DFT results

the gas-phase dissociation Si(O)HBr⁺ → SiOBr + H⁺ was studied in ωB97M-V//ωB97X-D3(BJ) (remark: not checked against measurements; the ion is at best metastable), where its fragmentation energy at 0 K equals 6.47 eV. Within ωB97M-V//ωB97X-D3(BJ), NSi2H6 elimination from gaseous SiH3(NSi2H6)⁺ yielding SiH3⁺ (remark: not checked against measurements) is found to have a fragmentation energy at 0 K of 3.51 eV.